DFT results

detailed balance with unit sticking on r2SCAN+rVV10//rev-vdW-DF2 predicts that I2 adsorbed on Al-terminated D023-ZrAl3(110) (remark: the same calculation in rev-vdW-DF2 missed its lab check on binding energies; some starts fell apart, so it may be short-lived) has a log10 of the desorption rate constant in s⁻¹ at 200 °C of -0.9, a log10 of the desorption rate constant in s⁻¹ at 300 °C of 1.9 and a log10 of the desorption rate constant in s⁻¹ at 400 °C of 3.8.

detailed balance with unit sticking on r2SCAN+rVV10//rev-vdW-DF2 gives AlI3 adsorbed on Al/Cu-terminated θ-CuAl2(101) (remark: the same calculation in rev-vdW-DF2 missed its lab check on binding energies) a log10 of the desorption rate constant in s⁻¹ at 200 °C of -5.3, a log10 of the desorption rate constant in s⁻¹ at 300 °C of -1.5 and a log10 of the desorption rate constant in s⁻¹ at 400 °C of 1.1.

detailed balance with unit sticking on optB88-vdW//rev-vdW-DF2 predicts that Ni(PF3)4 on Al-terminated NiAl(100) (remark: the same calculation in rev-vdW-DF2 missed its lab check on binding energies; some starts fell apart, so it may be short-lived) has a log10 of the desorption rate constant in s⁻¹ at 200 °C of 11.2, a log10 of the desorption rate constant in s⁻¹ at 300 °C of 12.1 and a log10 of the desorption rate constant in s⁻¹ at 400 °C of 12.7.